compound	symmetry	system	functional	remark	calculated band gap [eV]	experimental value
orthorhombic Hg3Be2Se4Te	Imm2	in the Cd3Be2Se4Te lattice	DFT-HSE06	-	0.60	-
tetragonal CdZn4SSe4	I-4m2	-	DFT-HSE06	-	2.31	-
trigonal TiNi2Si6	P-3m1	-3% (0001) biaxial strain, out-of-plane dimension fixed	DFT-HSE06	-	0.00	-
ScGa3Al2N6	C222	-	DFT-HSE06	-	4.19	-
CsCl-type CoSi	Pm-3m	+1% uniaxial strain along [111], other dimensions held	PBEsol+SOC	-	0.00	-
delta-AuSn	P63/mmc	(0001) plane strained biaxially by -1%	DFT-HSE06	-	0.00	unstrained AuSn (B8_1, P63/mmc): band gap = 0 eV (a metal, no gap)
rhombohedral Ag6AsPO8	R3	(10-10) plane strained biaxially by -1.5%	DFT-HSE06	-	1.54	-
Mo2AsN	Pmm2	-	DFT-r2SCAN	-	0.00	-
Ru2RhAl4	R-3m	-	DFT-r2SCAN	-	0.00	-
CoNi	Pm-3m	-	DFT-HSE06	-	0.00	-
SrRhO6Br	P312	-	DFT (LDA)	-	0.62	-
orthorhombic HgCl2	Pnma	(100) plane strained biaxially by +3%	RS-DDH	-	5.59	unstrained HgCl2 (Pnma): band gap = 4.4 eV
tetragonal TaS	I41md	-	HSE12s	-	0.00	-
orthorhombic Sc6TeSe	Amm2	-	HISS+SOC	-	0.00	-
tetragonal MoZrTi2O8	P422	-	DFT-HSE06	-	1.79	-
TaNbO5	Pm	-	HSE06@PBE	-	3.64	-
tetragonal La2FeIr4Ge3	P-4m2	-	DFT-HSE06	not the ground state	0.00	-
tetragonal Mn2GeSe4	I-42m	[001] axis strained uniaxially by -1.6%	DFT-HSE06	-	2.04	-
rhombohedral AgCN	R3m	(11-20) plane strained biaxially by +1%	evGW0@r2SCAN	-	6.23	-
orthorhombic Fe5Ni4Si3	Imm2	Imm2 ordered phase, 67% dissimilar pairs	DFT-r2SCAN	-	0.00	-
cubic MgZn3Po4	P-43m	-	DFT-HSE06	-	0.71	-
tetragonal Cs2PbF2I4	I4/mmm	-	PBEsol+D3	-	0.00	-
BaSeBr	Immm	-	DFT-HSE06	-	2.72	-
orthorhombic FrCsMnF5	Pmmm	in the FrRbMnF5 lattice	DFT-HSE06	-	4.20	-
MnNiZn6	I4/mmm	at 12 GPa	OFR2	-	0.00	-
trigonal Sn2PtS3Se3	P3m1	(0001) plane strained biaxially by -0.8%	r2SCAN+D3(BJ)	-	0.54	-
Pb3O4	Pbam	+1% biaxial strain in the (001) plane, other dimensions held	r2SCAN+rVV10	-	1.29	unstrained Pb3O4 (red lead, P42/mbc): band gap = 2.14 eV
monoclinic MgZnTe2O8	P2	-	WC	-	1.27	-
BaMgAsF	P4/nmm	-	MS0	-	1.95	-
monoclinic SiO2	Cc	(001) plane strained biaxially by +1.5%	SCAN+rVV10	-	6.00	unstrained SiO2 (phase not stated): band gap = 9.0 eV (300 K)
monoclinic Nb2ZrSe6	C2/m	-	HSE06+D3(BJ)	-	0.00	-
trigonal SrMnWO6	P312	-	evGW0@r2SCAN	-	4.08	-